Calculated properties

1. Sc₃NiZn₂ in P3̄m1, using the Sc₃PtZn₂ cell parameters: r2SCAN average nearest-neighbour interatomic distance 2.844 angstrom, avg. NN distance at the Ni site (8 neighbors) 2.849 angstrom
2. Li₅PTe in P4/mmm, using the Li₅PSe cell parameters: PBEsol average nearest-neighbour interatomic distance 2.549 angstrom, avg. NN distance at the Te site (8 neighbors) 2.596 angstrom
3. Hf₃S₃Se₂Te in Cm, using the Mo₃S₃Se₂Te cell parameters: r2SCAN+D3(BJ) average nearest-neighbour interatomic distance 2.503 angstrom, avg. NN distance at the Hf site (6 neighbors) 2.578 angstrom
4. Fe₂CoMn₃ in P2/m, using the Fe₂CoPt₃ cell parameters: r2SCAN average nearest-neighbour interatomic distance 2.601 angstrom, avg. NN distance at the Mn site (12 neighbors) 2.691 angstrom
5. chalcopyrite copper aluminum disulfide in I4̄2d, [100]–[001] shear strain: +6.75%: HSE06 average nearest-neighbour interatomic distance 2.269 angstrom, shortest S nearest-neighbour distance 2.244 angstrom, maximum first-shell S–neighbour separation r_max 2.337 angstrom
6. FeNi₂B in Pnma, (001) biaxial strain, ε_∥ = +1.5%, ε_⊥ = 0: PBEsol average nearest-neighbour interatomic distance 2.039 angstrom, shortest Ni nearest-neighbour distance 2.025 angstrom, maximum first-shell Ni–neighbour separation r_max 2.028 angstrom
7. ZnPbH₆ in R3̄m, using the NiPbH₆ cell parameters: r2SCAN average nearest-neighbour interatomic distance 1.223 angstrom, avg. NN distance at the Zn site (6 neighbors) 1.976 angstrom
8. FeCoPd₄Ni₅ in Cm, (001) biaxial strain, ε_∥ = +3%, ε_⊥ = 0: PBEsol average nearest-neighbour interatomic distance 2.507 angstrom, shortest Co nearest-neighbour distance 2.478 angstrom, maximum first-shell Co–neighbour separation r_max 2.700 angstrom
9. Y3PdAg2 in P4/mmm, on the lattice of Y3PdZn2: r2SCAN average nearest-neighbour interatomic distance 3.050 angstrom, avg. NN distance at the Ag site (14 neighbors) 3.286 angstrom
10. C₄H₁₂Br₆O₄Ta₂ in P1̄, (001) biaxial strain, ε_∥ = -4.5%, ε_⊥ = 0: HSE06+D3 average nearest-neighbour interatomic distance 1.489 angstrom, shortest Ta nearest-neighbour distance 1.813 angstrom, maximum first-shell Ta–neighbour separation r_max 1.813 angstrom
11. Mg₃Cd₃S₄Se₂ in P3m1, (0001) biaxial strain, ε_∥ = +3%, ε_⊥ = 0: HSE06 average nearest-neighbour interatomic distance 2.572 angstrom, shortest Mg nearest-neighbour distance 2.484 angstrom, maximum first-shell Mg–neighbour separation r_max 2.626 angstrom
12. Pb₅SnSe₆ in P3̄m1, uniaxially strained by +3% along [0001], zero transverse strain: HSE06 average nearest-neighbour interatomic distance 3.097 angstrom, shortest Sn nearest-neighbour distance 3.056 angstrom, maximum first-shell Sn–neighbour separation r_max 3.056 angstrom